At the r2SCAN ΔSCF on r2SCAN+rVV10 geometries level, a surface O atom (bonded to H and Si, and to Ti of the adsorbate; 3.3 Å below the adsorbate-free surface's top heavy atom) beside intact adsorbed TiF4 on silylated SiO2 (α-cristobalite, (101) face) with 2.4 –OSi(CH₃)₃ and 2.4 residual OH per nm² (θ = 0.61 nm⁻²) (remark: its lab check passed, but had no case like this; one of several forms of this termination) shows an O 1s BE (vs. E_vac of the adsorbate-free surface, one-point calibration to experiment) of 538.88 eV, an O 1s relative binding energy (substrate line set to zero) of 1.61 eV, an initial-state term of ΔEB(O 1s) relative to the substrate line of 1.32 eV and a final-state term of ΔEB(O 1s) relative to the substrate peak of 0.29 eV. According to r2SCAN, Fe(i) in monoclinic hafnium oxide (N↑ − N↓ equivalent to 3 μB at q = +3 and 4 μB at q = +2) (remark: the spin is unsure) has a ΔQ (+3/+2) of 2.07 amu^½ Å and a max. atomic displacement, +3/+2 of 0.14 Å. According to r2SCAN on HSE06 geometries, Ga(Si)-Ga(Si) in 4H-silicon carbide (4H polytype, charge -1, spin 1/2, on the hexagonal site of Si and the hexagonal site of Si, about Cs symmetry, nucleus: C with 3 Si at 1.85 to 1.87 Å and 1 Ga at 2.03 Å, 3.14 Å from the atom with the most spin, mean of 2 alike) has a site spin magnetisation (Voronoi-cell integration) of 0.119 electrons. According to r2SCAN, Be(B)-C(N) in boron nitride (BN) (F-43m) (in the q = 0 charge state) (remark: such values missed their lab check, which had only other elements) has an initial-state contribution to the B 1s XPS binding-energy shift from the pristine crystal, averaged over 3 atoms 2.0 Å from the defect centre of -0.63 eV, an initial-state contribution to the B 1s XPS binding-energy shift from the pristine crystal, averaged over 2 atoms 2.7 Å from the defect centre of -0.18 eV and an initial-state contribution to the B 1s XPS binding-energy shift from the pristine crystal, averaged over 3 atoms 3.2 Å from the defect centre of 0.05 eV. According to r2SCAN, a Zn atom (bonded to 4 O; to 5 O without the defect; 2.02 Å from the defect) at an O vacancy (charge +2; the missing O was bonded to 1 Ga and 2 Zn; nearest metals Zn at 2.0 Å, Zn at 2.7 Å, Ga at 2.7 Å, Zn at 2.8 Å and Zn at 3.0 Å) in a-GaZnO (Ga:Zn = 1:5) (remark: such values missed their lab check; a learned potential made the glass; includes a lasting rearrangement of the glass) has a ⁶⁷Zn quadrupolar coupling constant C_Q of 21.7 MHz and an EFG asymmetry parameter η of 0.82. According to PBE0-D3(BJ) on r2SCAN+rVV10 geometries, the reaction C=C + HCl → C(Cl)-CH of one molecule with one C=C bond in amorphous C96H54 (a-C:H, [H] = 36 at.%) (at one 1.32 Å bond picked as typical, with the attacked C bonded to 3 C, and the double bond's other C to 1 H and 2 C at angles of 117° and 122° to the bond) (remark: the same calculation in r2SCAN+rVV10 missed its lab check on reaction energies; the glass is a bond-switching model) has a ΔE_rxn (vs. free molecule + empty glass, negative = favourable) of 0.40 eV. According to optB88-vdW//rev-vdW-DF2, the reaction Si2Cl6* → 2 SiCl3* on Si-terminated NbSi2(10-12) precovered with 3.3 N(CH3)2 per nm² (simulation cell of 1.53 nm² in the surface plane) (remark: the same calculation in rev-vdW-DF2 missed its lab check on clean surfaces' barriers; the surface itself rearranges; the layer rearranges into a higher form than its reference, and a lower one may exist; the search may have missed a lower arrangement of the layer; a lower path, on which other bonds change too, may exist; the clean surface's value is doubtful; only an estimate, as no saddle converged; it binds differently on the clean surface) has a change in transition-state energy from the clean surface, with both energies relative to the gas of 1.46 eV. At the rev-vdW-DF2 level, gaseous Sm(diglyme)(hfac)3 (of the crystal in space group P21/c, Z = 4 (primitive cell), ordered model of a disordered structure) shows a dipole moment μ of 9.31 D and an average Sm–O bond length of 2.461 Å. According to harmonic transition-state theory on RPBE//rev-vdW-DF2, the reaction CN* → C* + N* on Al/Cu-terminated θ-CuAl2(101) (remark: the surface itself rearranges; the saddle has no imaginary mode on a rigid slab) has a log10 of the reverse reaction rate per site in s⁻¹ at unit coverages and 300 °C of -5.0. At the r2SCAN on HSE06 geometries level, Rh(Ti) in tetragonal strontium titanate (charge +1, spin 1, about C1 symmetry, nucleus: O with 1 Ti at 1.92 Å, 1 Rh at 1.99 Å and 2 Sr at 2.71 Å, 1.99 Å from the atom with the most spin) (remark: some of the distortion may be the host's own) shows a ¹⁷O nuclear quadrupole coupling e²Qq/h of -5.21 MHz and a site spin magnetisation (Voronoi-cell integration) of 0.024 electrons. At the B3LYP-D4/C-PCM level, HF2⁻-mediated In–O bond scission in the In2O3 model cluster InCl2(H2O)-OIn(OH)2(H2O) in water (explicit solvation by 3 further H2O, 1 mol dm⁻³ etchant, mechanism in which the metal first coordinates the new ligand) (remark: this method missed its lab check; the metal has fewer neighbors than in many solids, so may react far more easily than its film; the metal may hold too few waters; ωB97M-V's barriers on metals are below measured ones; forms with a further bridge, which can be much lower, were left out) shows a Gibbs free energy rise ΔG (25 °C, between the two barrier-defining points of ωB97M-V) of 43.9 kJ mol⁻¹. At the DD-PBE0 on HSE06 geometries level, F(O)-Ti(Zr) in monoclinic zirconia (charge 0, spin 1/2, on the O site with 3 Zr at a mean 2.09 Å, about C1 symmetry, nucleus: F with 1 Ti at 2.14 Å and 2 Zr at 2.18 to 2.28 Å, part of the defect, 2.14 Å from the atom with the most spin) shows an isotropic ¹⁹F hyperfine coupling constant of -7.70 MHz, an anisotropic hf coupling A_aniso of ¹⁹F (A∥ = A_iso + 2A_aniso) of 10.9 MHz and a site spin magnetisation (Voronoi-cell integration) of 0.014 electrons. At the PBE0-D3(BJ)//ωB97X-D3(BJ) level, the gas-phase ion-pair formation e⁻ + V(tBu)Cl3 → V(tBu)Cl2⁺ + Cl⁻ + e⁻ (remark: not checked against measurements) shows a 0 K thermochemical threshold energy of 7.70 eV. According to r2SCAN, a Ga atom (bonded to 4 O; 3.13 Å from the defect) at an O vacancy with one H 2.1 Å away (charge -1; as H on metal; the missing O was bonded to 3 Ga; the metals nearest to the vacant site are Ga at 1.4 Å, Ga at 1.6 Å, Ga at 2.2 Å, Ga at 3.2 Å and Ga at 3.6 Å) in amorphous Ga2O3 (remark: not checked against measurements; a learned potential made the glass; metals trap two of the electrons; without the cell's charged background, about 0.2 eV higher per unit of positive charge; with the core hole its sign may differ) has a Ga 1s XPS binding energy shift (initial-state approximation) referenced to the mean of all Ga sites in the defect-free film of 0.26 eV and an initial-state Ga 1s core-level shift (CLS) from the same atom's binding energy in the pristine structure of 0.01 eV. At the r2SCAN level, substitutional Ti on the Ga site at the As core of the Lomer edge dislocation in gallium arsenide (GaAs) (F-43m) (Burgers vector 1/2⟨110⟩, line along ⟨110⟩, glide plane (001), core structure: 5/7 ring, one defect per 16.0 Å of line) (remark: this method missed its lab check in Si; may be much too strong, as the cell's other dislocations add to the shear; the clean dislocation would itself be charged; includes the potential of a charged line, which depends on the cell; the crystal between the cell's cores is strongly sheared) shows an E_bind to the dislocation, positive when bound, EF at 47% of Eg from the valence band maximum, q_core = -1 and q_bulk = 0 of 0.69 eV. At the harmonic transition-state theory on RPBE//rev-vdW-DF2 level, the reaction Al(C2H5)3* → Al(C2H5)2* + C2H5* on Al-terminated γ-TiAl(110) precovered with 6.6 C2H5 per nm² (simulation cell of 1.37 nm² in the surface plane) (remark: the barrier may be too high, as the path starts above the reactants' lowest state; the saddle has no imaginary mode on a rigid slab; the surface itself rearranges; the layer rearranges into a higher form than its reference, and a lower one may exist; may include a further rebuilding of the surface; may be too fast, as any rise to the separated fragments isn't counted) shows a log10 of the unblocked reaction probability per gas-surface encounter at 300 °C (no blocking by the layer) of -58.5. According to HSE06+rVV10 on r2SCAN+rVV10 geometries, one In adatom on unsupported monolayer 1H-MoS2 with both S sites of one vertical column occupied by O (remark: not checked against measurements) has an energy barrier for passing through the monolayer from the landing site of 5.88 eV. According to HSE06 on r2SCAN geometries, an O atom (bonded to 3 Ga; 3.19 Å from the defect) at two interstitial H from a split H2 (charge 0; as one H on metal and a hydroxyl; the metals nearest to either H are Ga at 1.6 Å, Ga at 2.4 Å, Ga at 2.5 Å, Zn at 2.8 Å and Ga at 3.0 Å) in amorphous Ga-Zn oxide (Ga:Zn = 5:1) (remark: such values missed their lab check; a learned potential made the glass) has an electric quadrupole coupling constant C_Q of the O-17 nucleus of 6.03 MHz. According to ωB97M-V/C-PCM//B3LYP-D4, H2O2-mediated cleavage of the Zr–N bond in aqueous solution (O–O bond preserved, oxidised zirconium nitride surface modelled as a ZrF3-NH2 cluster) (explicit solvation by 3 further H2O, 1 mol dm⁻³ etchant, mechanism in which the metal first coordinates the new ligand) (remark: this method missed its lab check; the change with temperature is unreliable; the metal has fewer neighbors than in many solids, so may react far more easily than its film; the metal may hold too few waters; ωB97M-V's barriers on metals are below measured ones) has a decadic logarithm of the Eyring–Polanyi rate per bond in s⁻¹ at 80 °C with etchant at 1 mol dm⁻³ of 5.9. According to ωB97M-V/SMD//B3LYP-D4, the aqueous oxidation of the Si-Sb bond of Si(OH)3-SbH2 (a cluster model of antimony-doped silicon) by H2O2 (3 extra explicit H2O, [etchant] = 1 M, multistep oxidation, not the lowest path found) (remark: this method missed its lab check; rough, as a constrained structure stands in for a saddle; probably too high, as this functional overestimates saddles with a long O-O bond) has an activation free energy at 25 °C (largest rise from the reactants or any earlier minimum) of 121.6 kJ mol⁻¹. According to PBEsol on rescaled r2SCAN geometries, S(i) in tungsten disilicide (WSi2) (I4/mmm) (in equilibrium with H2S and H2 at 1 bar each, compound phases excluded) (remark: not checked against measurements) has a common logarithm of the equilibrium S-to-host atom ratio in solid solution at 100 °C of -93.4, a common logarithm of the equilibrium S-to-host atom ratio in solid solution at 400 °C of -53.1 and a common logarithm of the equilibrium S-to-host atom ratio in solid solution at 800 °C of -34.3. At the transition-state theory with Eckart tunneling on r2SCAN-D4//ωB97X-D3(BJ) level, the gas-phase oxidative insertion of Rh(Me-amd)(CO) into HF to form RhH(Me-amd)F(CO) (Me-amd: N,N'-dimethylacetamidinate) (remark: the same calculation in ωB97M-V missed its lab check on rates; may be far slower at low pressure) shows a base-10 logarithm of the limiting high-pressure rate constant k∞ in cm³ molecule⁻¹ s⁻¹ at 100 °C of -10.3, a base-10 logarithm of the limiting high-pressure rate constant k∞ in cm³ molecule⁻¹ s⁻¹ at 200 °C of -10.9, a base-10 logarithm of the limiting high-pressure rate constant k∞ in cm³ molecule⁻¹ s⁻¹ at 300 °C of -11.2 and a base-10 logarithm of the limiting high-pressure rate constant k∞ in cm³ molecule⁻¹ s⁻¹ at 400 °C of -11.5. According to r2SCAN, an O atom (bonded to 1 In and 2 Ga; 3.79 Å from the defect) at an O vacancy holding one H (charge -1; as H on metal; the missing O was bonded to 1 In and 2 Ga; nearest metals In at 1.8 Å, Ga at 1.8 Å, Ga at 2.4 Å, Zn at 2.8 Å and In at 2.9 Å) in amorphous In-Ga-Zn oxide (In:Ga:Zn = 2:3:1) (remark: such values missed their lab check; a learned potential made the glass; metals trap two of the electrons, and in HSE06 such forms are almost never as stable as charge +1) has an electric quadrupole coupling constant C_Q of the O-17 nucleus of 5.86 MHz and an EFG asymmetry parameter η of 0.36. According to rev-vdW-DF2, the reaction CH3CH2OH* → CH2CH2OH* + H* on Ru(0001) precovered with 1.9 (MeCp) per nm² (1.59 nm² cell) (remark: not checked against measurements) has a reaction energy E_rxn, non-interacting separate adsorbates of -0.14 eV.